Calculated properties

Within RPBE, diffusion of the Al vacancy along the metastable form of the coincidence interface of Al-terminated θ-CuAl2(001) with Ta-terminated WC-type TaN(0001) (3:15 coincidence cell, rotation angle 15°, TaN strained by 0.1% and -3.7%) (remark: the same calculation in r2SCAN missed its lab check; an idealized interface; may depend on the cell's width; the clean interface may be only metastable) is found to have a diffusion barrier along [010] of 0.82 eV, a diffusion barrier along [-100] of 0.82 eV, a migration barrier along the easiest direction, referenced to bulk of 0.30 eV and a migration barrier in the easiest direction minus the bulk's, plus the segregation energy of -0.67 eV. Within RPBE, a single Cu adatom at a close-packed Cu(100) step with Zn occupying half of the edge sites in alternation (remark: the added element's arrangement is assumed) is found to have an E(step foot) − E(terrace) of -0.303 eV.